Computed values

Cs6Au2OBr2 (space group C2/m) | r²SCAN+rVV10 | field gradient Vzz (Au): -2.11 ×10²¹ V/m² | field gradient's asymmetry (Au): 0.22 | quadrupole coupling size (Au): 27.9 MHz | highest NQR line (Au): 14.1 MHz
octalithium plumbate (Li₈PbO₆) (space group #148), p-type conduction | HSE06 + spin-orbit coupling | Seebeck coefficient at 600 K (doping 1e+18 per cm³): 854 μV/K | Seebeck coefficient at 600 K (doping 1e+19 per cm³): 655 μV/K | Seebeck coefficient at 600 K (doping 1e+20 per cm³): 457 μV/K | Seebeck coefficient at 600 K (doping 1e+21 per cm³): 259 μV/K
In₃O₄P (space group #173) | r2SCAN meta-GGA | rms displacement along one axis at 0 K (In): 0.049 Å | rms displacement along one axis at 0 K (P): 0.046 Å | rms displacement along one axis at 0 K (O): 0.067 Å
Ba₃Sb₃Sr₂ (space group #193) | r²SCAN+rVV10 | nearest neighbours (Ba–Sb): 3.41 Å | nearest neighbours (Sr–Sb): 3.57 Å